Task: estimate the r2SCAN meta-GGA result for CaHo2S4 (#62) (remark: 4f levels left out).
Answer: theoretical bandgap 1.9 eV